Computed values

When the (001) surface of Al (Fm-3m) is measured, the work function is 4.41 eV (fcc, (001) face).
Task: estimate the SCAN result for Al(001) (slab thickness = 4.0 Å).
Answer: work function 4.43 eV

Q: What does DFT-PBE give for NiSi4Ti(11-20) (space group R-3m, #166) (slab thickness = 7.3 Å)?
A: The work function is 4.52 eV.